Within AK13, ordered AuInTe1.5S0.5 (C2, monoclinic) is found to have a directionally averaged hole effective mass (harmonic mean) of 0.300 m_e.